Simulation summary

Crystal  Space group  System  Theory  Calculated smallest valence-to-conduction band gap at the same k-point [eV]
monoclinic Tl₂Li₃Br₅  #12  (010) surface, 4.2 Å film  GAM  3.860
rhombohedral CeSrN₂  #166  -  HSE06  2.124
rhombohedral MgCa₄Te₅  #166  (112̄0) surface, 6.6 Å film  PBEsol  0.875
orthorhombic KCNS  -  -  revTPSS  4.253
rhombohedral Al₃InPAs₃  #160  (112̄0) surface, 8.1 Å film  HSE06  2.228
LaAuS2  Pmma  (001) surface, 17.3 Å film  HSE06  1.268
tetragonal BZrN₂Cl  #119  (100) surface, 7.8 Å film  LDA  2.373
rhombohedral NiMgO₃  #148  (0001) surface, 13.5 Å film  PBEsol  0.728